Simulation summary

At the r2SCAN+rVV10 level, tetragonal (P42/nmc) Hf0.5Zr0.5O2 with Y on 6.25% of the cation sites and compensating vacancies on 1.56% of the O sites (clamped to the polar phase's (111) plane at -1% biaxial strain, in its own lowest orientation, one quasi-random Hf15Zr15Y2O63 cell) (remark: the tetragonal cell is distorted, and is tetragonal only on average) shows a mass density ρ of 8.122 g/cm3 and an effective polar optical phonon frequency of 246 cm-1.
At the r2SCAN+rVV10 level, ZrO2 in the polar orthorhombic Pca2_1 structure with Ga replacing 3.12% and Sc replacing 3.12% of the cations, charge-balanced by vacancies on 1.56% of the O sites (σ = 0, single SQS configuration, Zr30GaScO63) shows a mass density ρ of 5.929 g/cm3 and an effective polar optical phonon frequency of 297 cm-1.
At the r2SCAN+rVV10 level, tetragonal (P42/nmc) HfO2 with In on 6.25% of the cation sites and Nb on 6.25% of the cation sites (stress-free, one quasi-random Hf28In2Nb2O64 cell) (remark: the tetragonal cell is distorted, and is tetragonal only on average) shows a mass density ρ of 10.030 g/cm3 and an effective polar optical phonon frequency of 220 cm-1.
At the r2SCAN+rVV10 level, tetragonal (P42/nmc) Hf0.5Zr0.5O2 with Si on 6.25% of the cation sites (stress-free, one quasi-random Hf15Zr15Si2O64 cell) (remark: the tetragonal cell is distorted, and is tetragonal only on average) shows a mass density ρ of 8.023 g/cm3.
At the DFT-r2SCAN level, amorphous Cu50Zr50 (remark: not checked against measurements; a learned potential made the glass) shows a density of 7.39 g/cm³ and a rough bulk modulus of 120 GPa.
According to DFT-PBEsol, randomly located silicon vacancy defects (V_Si) in orthorhombic LuSi (lutetium monosilicide) in Cmcm, no. 63 (6.2 defects per 100 lattice sites, i.e. 12% of the Si sublattice) has a ρ_calc of 8.52 g/cm3 and a (V − V_perfect)/V_perfect at equal number of lattice sites (uncertainty ≥ 0.5 pp) of -0.8 %.
At the r2SCAN+rVV10 level, monoclinic (P21/c) Hf0.5Zr0.5O2 with Al on 6.25% of the cation sites and compensating vacancies on 1.56% of the O sites (stress-free, one quasi-random Hf15Zr15Al2O63 cell) shows a mass density ρ of 7.704 g/cm3 and an effective polar optical phonon frequency of 349 cm-1.
According to r2SCAN+rVV10, La-doped tetragonal (P42/nmc) Hf0.5Zr0.5O2 with La on 6.25% of cation sites and compensating vacancies on 1.56% of O sites (epitaxial constraint: polar phase (111), biaxial strain -3%, orientation of lowest energy for this phase, 1 SQS, Hf15Zr15La2O63) (remark: the tetragonal cell is distorted, and is tetragonal only on average) has a mass density ρ of 7.937 g/cm3 and an effective polar optical phonon frequency of 111 cm-1.
At the r2SCAN+rVV10 level, wurtzite AlN containing 16.7 at.% scandium relative to total cations ((0001) film, εxx = εyy = 0%, single SQS cell (Al40Sc8N48)) shows a mass density ρ of 3.338 g/cm3, an effective polar phonon frequency normal to the c axis of 644 cm-1 and an effective polar phonon frequency parallel to c of 553 cm-1.
According to r2SCAN+rVV10, monoclinic (P21/c) ZrO2 with Lu on 6.25% of the cation sites and Ta on 6.25% of the cation sites (stress-free, one quasi-random Zr28Lu2Ta2O64 cell) has a mass density ρ of 6.365 g/cm3 and an effective polar optical phonon frequency of 344 cm-1.
According to r2SCAN+rVV10, anion-substituted WZ Al0.67Sc0.33N ([P] = 2.08% of anions) (σ = 0, single SQS configuration, Al32Sc16PN47) has a mass density ρ of 3.372 g/cm3, an effective polar phonon frequency normal to the c axis of 604 cm-1 and an effective polar phonon frequency parallel to c of 481 cm-1.
At the r2SCAN+rVV10 level, Y-P co-doped m-Hf0.5Zr0.5O2 (P21/c), 9.38 cat% Y and 9.38 cat% P (σ = 0, single SQS configuration, Hf13Zr13Y3P3O64) (remark: a more distorted form of the stress-free monoclinic phase is lower) shows a mass density ρ of 7.246 g/cm3 and an effective polar optical phonon frequency of 338 cm-1.
According to rev-vdW-DF2, solid Zr(C17H29)(C7H7) (C17H29 has SMILES CC(C)c1c[c-](C(C)C)c(C(C)C)c1C(C)C, C7H7 has SMILES C1=CC=C[CH-]C=C1) (molecular solid, P21/c, 4 f.u. per primitive cell) has a ρ_calc of 1.321 g/cm3 and a unique-axis cell parameter of 8.588 Å.
According to DFT-PBEsol, randomly located scandium vacancy defects (V_Sc) in orthorhombic ScSi (scandium monosilicide) in Cmcm, no. 63 (6.2 defects per 100 lattice sites, i.e. 12% of the Sc sublattice) has a ρ_calc of 3.19 g/cm3 and a (V − V_perfect)/V_perfect at equal number of lattice sites (uncertainty ≥ 0.5 pp) of -0.7 %.
At the rev-vdW-DF2 level, solid Ga(C9H11F6N2O)(Me)2 (C9H11F6N2O has SMILES CN(C)CCN=C(C=C([O-])C(F)(F)F)C(F)(F)F) (molecular crystal, SG P21/c, 4 f.u./primitive cell, hypothetical packing from the In analog, disordered structure modeled as ordered) shows a ρ_calc of 1.685 g/cm3 and a unique-axis cell parameter of 10.573 Å.
At the rev-vdW-DF2 level, Ru(C11H16N)2(cr) (molecular crystal, space group P21212, 2 formula units per primitive cell, hypothetical packing copied from the Fe analogue) shows a ρ_calc of 1.457 g/cm3, a length of the shortest crystallographic axis of 6.610 Å, an intermediate unit cell dimension of 10.523 Å and a maximum lattice parameter, max(a, b, c) of 13.948 Å.
At the r2SCAN+rVV10 level, monoclinic (P21/c) Hf0.5Zr0.5O2 with Ti on 6.25% of the cation sites (clamped to the polar phase's (001) plane at -1% biaxial strain, in its own lowest orientation, one quasi-random Hf15Zr15Ti2O64 cell) shows a mass density ρ of 7.951 g/cm3 and an effective polar optical phonon frequency of 351 cm-1.
At the DFT-PBEsol level, randomly located tungsten vacancy defects (V_W) in hexagonal WC (tungsten carbide) in P-6m2, no. 187 (2.9 defects per 100 lattice sites, i.e. 6% of the W sublattice) shows a ρ_calc of 15.0 g/cm3 and a (V − V_perfect)/V_perfect at equal number of lattice sites (uncertainty ≥ 0.5 pp) of -0.7 %.
At the r2SCAN+rVV10 level, ZrO2 in the monoclinic P21/c phase, Ta substituting on 6.25% of cation sites and N on 3.12% of anion sites (σ = 0, single SQS configuration, Zr30Ta2O62N2) shows a mass density ρ of 6.121 g/cm3 and an effective polar optical phonon frequency of 350 cm-1.
According to r2SCAN+rVV10, wurtzite Al0.67Sc0.33N containing 16.7 at.% boron relative to total cations ((0001) film, εxx = εyy = -1%, single SQS cell (Al24Sc16B8N48)) has a mass density ρ of 3.414 g/cm3, an effective polar phonon frequency normal to the c axis of 593 cm-1 and an effective polar phonon frequency parallel to c of 445 cm-1.
At the r2SCAN+rVV10 level, Sc-doped tetragonal (P42/nmc) Hf0.5Zr0.5O2 with Sc on 6.25% of cation sites and compensating vacancies on 1.56% of O sites (epitaxial constraint: polar phase (111), biaxial strain 0%, orientation of lowest energy for this phase, 1 SQS, Hf15Zr15Sc2O63) shows a mass density ρ of 8.052 g/cm3 and an effective polar optical phonon frequency of 197 cm-1.
According to r2SCAN+rVV10, HfO2:Ti (6.25 cat%) in the monoclinic P21/c phase (epitaxial constraint: polar phase (001), biaxial strain 0%, orientation of lowest energy for this phase, 1 SQS, Hf30Ti2O64) has a mass density ρ of 9.962 g/cm3 and an effective polar optical phonon frequency of 341 cm-1.
At the r2SCAN+rVV10 level, Ca-doped tetragonal (P42/nmc) Hf0.5Zr0.5O2 with Ca on 3.12% of cation sites and compensating vacancies on 1.56% of O sites (σ = 0, single SQS configuration, Zr16Hf15CaO63) shows a mass density ρ of 8.070 g/cm3 and an effective polar optical phonon frequency of 183 cm-1.
At the DFT-PBEsol level, randomly placed interstitial H atoms in Ir in Fm-3m (5.8 per 100 lattice sites) shows a ρ_calc of 22.4 g/cm3 and a (V − V_perfect)/V_perfect at equal number of lattice sites (uncertainty ≥ 0.5 pp) of 1.1 %.
At the r2SCAN+rVV10 level, polar orthorhombic (Pca21) HfO2 with Sc on 6.25% of the cation sites and compensating vacancies on 1.56% of the O sites ((111) film, εxx = εyy = 0%, single SQS cell (Hf30Sc2O63)) shows a mass density ρ of 10.103 g/cm3 and an effective polar optical phonon frequency of 311 cm-1.
According to r2SCAN+rVV10, Gd-doped tetragonal (P42/nmc) HfO2 with Gd on 6.25% of cation sites and compensating vacancies on 1.56% of O sites (epitaxial constraint: polar phase (001), biaxial strain -1%, orientation of lowest energy for this phase, 1 SQS, Hf30Gd2O63) (remark: the tetragonal cell is distorted, and is tetragonal only on average; the atoms moved further after the cell was relaxed, which leaves some stress) has a mass density ρ of 10.486 g/cm3 and an effective polar optical phonon frequency of 212 cm-1.
According to r2SCAN+rVV10, wurtzite Ga0.75Sc0.25N containing 4.17 at.% lutetium relative to total cations (σ = 0, single SQS configuration, Ga34Sc12Lu2N48) has a mass density ρ of 5.581 g/cm3, an effective polar phonon frequency normal to the c axis of 538 cm-1 and an effective polar phonon frequency parallel to c of 469 cm-1.
At the DFT-PBEsol level, silicon atoms randomly occupying hafnium lattice sites in orthorhombic HfSi2 (hafnium disilicide) in Cmcm, no. 63 (5.9 defects per 100 lattice sites, i.e. 18% of the Hf sublattice) (remark: many defects may have changed form on relaxing) shows a ρ_calc of 7.23 g/cm3 and a (V − V_perfect)/V_perfect at equal number of lattice sites (uncertainty ≥ 0.5 pp) of 0.3 %.
According to r2SCAN+rVV10, Si-doped t-Hf0.5Zr0.5O2 (P42/nmc, 6.25% Si on cation sites) (epitaxial constraint: polar phase (111), biaxial strain +1%, orientation of lowest energy for this phase, 1 SQS, Hf15Zr15Si2O64) (remark: the tetragonal cell is distorted, and is tetragonal only on average) has a mass density ρ of 7.956 g/cm3 and an effective polar optical phonon frequency of 253 cm-1.
At the r2SCAN+rVV10 level, wurtzite-type ZnO with magnesium on 25% of the cation sites, segregated to every second (0001) plane (Zn36Mg12O48 periodic cell, no epitaxial constraint, relaxed lattice) shows a mass density ρ of 5.041 g/cm3, an effective polar phonon frequency normal to the c axis of 430 cm-1 and an effective polar phonon frequency parallel to c of 404 cm-1.
According to r2SCAN+rVV10, tetragonal (P42/nmc) ZrO2 with Y on 6.25% of the cation sites and compensating vacancies on 1.56% of the O sites (stress-free, one quasi-random Zr30Y2O63 cell) has a mass density ρ of 6.041 g/cm3 and an effective polar optical phonon frequency of 227 cm-1.
At the r2SCAN+rVV10 level, wurtzite AlN containing 8.33 at.% lutetium relative to total cations ((0001) film, εxx = εyy = +1%, single SQS cell (Al44Lu4N48)) shows a mass density ρ of 4.046 g/cm3, an effective polar phonon frequency normal to the c axis of 636 cm-1 and an effective polar phonon frequency parallel to c of 567 cm-1.